1. BeLiAs(11-20) slab (P6₃mc), 3.8 Å film: PBEsol+D3(BJ) VBM depth below vacuum 3.66 eV
2. NiCaSb₂ (P4/nmm): LDA (remark: doubtful) density of states within about 0.2 eV of the Fermi energy 0.538 states/eV per atom
3. SnPd₂Ca(10-10) slab (P6₃/mmc), 11.8 Å film: r2SCAN work function φ 3.47 eV
4. Si₂GeSn (P-3m1), neutral antisite Si on the Sn sublattice, 32-atom cell, from the pure elements: SCAN+rVV10 (remark: doubtful: it includes the strain energy of another functional's geometry) formation energy E_f -0.13 eV
5. Po₆Bi₄As₂Se₃ (C2/m): SCAN+rVV10 (remark: doubtful: it includes the strain energy of another functional's geometry) energy relative to the composition-weighted average of Po₂As₂Se and Po₂Bi₂Se in their R-3m forms 27.69 meV per atom
6. AuLa₂Si₂ (C2/m): PET-OMAD-S (machine-learned potential) E_f -0.86 eV atom⁻¹
7. NiB4O7 (Cmcm), Ge substituting for B (site 2 of 2), 12.5% Ge: HSE06 (remark: doubtful) calculated largest E_g near the Fermi energy 1.168 eV
8. MgYIn (P31m), Cd substituting for Mg, 1 in 9: LDA density of states within about 0.4 eV of the Fermi energy 0.319 states/eV per atom
9. theta-TaN (P-6m2), Rh substituting for Ta, 1 in 18: SOGGA (remark: doubtful: it includes the strain energy of another functional's geometry) substitution energy 3.78 eV
10. TiSbSe4 (C2/m): HSE06+D3(BJ) calculated electronic band gap 0.00 eV
11. Al₄CN₂O (I-42m), neutral antisite C on the N sublattice, 40-atom cell, from the pure elements: MACE-MPA-0 (machine-learned potential) formation energy E_f 3.07 eV
12. AuCuAgI₄ (C2): AM05 (remark: doubtful: it includes the strain energy of another functional's geometry) energy relative to the composition-weighted average of AgCu₂I₄ and AgAu₂I₄ in their I-4 forms 0.069 meV per atom
13. AgPt₄(10-11) slab (R-3m), 4.8 Å film: PBEsol work function φ 5.74 eV
14. LaYIrGa, (010) film, about 10 Å thick (on the ordered crystal's own axes), with In for the outermost Ga: HISS+SOC density of states within about 0.2 eV of the Fermi energy 0.561 states/eV per atom
15. Ni3N (P6322), Co substituting for Ni, 1 in 18: MACE-MPA-0 (machine-learned potential) substitution energy 0.08 eV
16. HPbOI(010) slab (Pnma), 4.2 Å film: r²SCAN+rVV10 (remark: doubtful: it includes the strain energy of another functional's geometry) specific surface energy 0.30 J/m^2
17. Nb5CrCN5 (Pm), Ti substituting for Nb (site 2 of 5), 1 in 10: HISS (remark: not the ground state) net μ_spin per cell 5.937 μB, maximum site-projected spin moment 3.104 μB
18. Ag6Al (I4/mmm): EAM (force field) isotropic shear modulus μ (Hill approximation) 30.19 GPa, Young's modulus (Voigt–Reuss–Hill average) 82.29 GPa, elastic stiffness coefficient c11 151.1 GPa, elastic stiffness coefficient c12 60.35 GPa, elastic stiffness coefficient c13 88.56 GPa, elastic stiffness coefficient c33 122.3 GPa
19. melilite-type MnSr₂Ge₂OS₆, In incorporated on the Ge sublattice, 1 in 8: r2SCAN (remark: not the ground state) net μ_spin per cell 19 μB, maximum site-projected spin moment 4.239 μB
20. Ta₂Se (P4/nmm), Au incorporated on the Ta sublattice (14-fold site), 1 in 16: rVV10 substitution energy 1.18 eV
21. Ni₂ZrGe₃ (I4/mmm): LDA density of states within about 0.4 eV of the Fermi energy 0.414 states/eV per atom
22. HfAg₂Rb₂S₄ (C222): LDA calculated largest E_g near the Fermi energy 1.566 eV, calculated highest occupied to lowest unoccupied eigenvalue gap 1.566 eV
23. InZn₁₁Ru₂ (C2), far pair: r2SCAN density of states within about 0.4 eV of the Fermi energy 0.357 states/eV per atom, energy of the pair relative to the two isolated defects -0.025 eV
24. Ca₄TeSF₄ (Cmmm): r2SCAN transverse acoustic velocity v_T in polycrystalline form 2.738 km/s, θ_D from the mean sound velocity 347.0 K
25. Zn₄Cu₃Ru (P4/mmm), Ag incorporated on the Zn sublattice, 1 in 16: rev-vdW-DF2 density of states within about 0.4 eV of the Fermi energy 0.352 states/eV per atom
26. Ni₅Pd₃ (R-3m): r2SCAN (remark: doubtful: it includes the strain energy of another functional's geometry) E_f 0.07 eV atom⁻¹
27. Sc₅Sb₄Bi (Immm), neutral Sc vacancy (site 2 of 3), 30-atom cell: r2SCAN density of states within about 0.4 eV of the Fermi energy 0.292 states/eV per atom
28. Nb₃KRb₂O₉ (P3m1): LDA cell volume per atom 12.8 A^3/atom
29. CeCr4Mn3O12 (Im-3), neutral Cr vacancy, 40-atom cell: r2SCAN (remark: not the ground state) density of states within about 0.4 eV of the Fermi energy 0.315 states/eV per atom, spin polarisation near the Fermi level 97.80 %, net μ_spin per cell 44 μB, maximum site-projected spin moment 3.803 μB
30. AlCoTaLi (F-43m), neutral antisite Li on the Ta sublattice, 32-atom cell: r2SCAN net μ_spin per cell 4 μB, maximum site-projected spin moment 0.468 μB
31. TiTa₂Ba₃O₉ (P-3m1): PBEsol E_f -3.11 eV atom⁻¹
32. RhK₂Rb₂O₄ (C2/m), Cr incorporated on the Rh sublattice, 1 in 4: HSE06 (remark: doubtful) calculated largest E_g near the Fermi energy 1.195 eV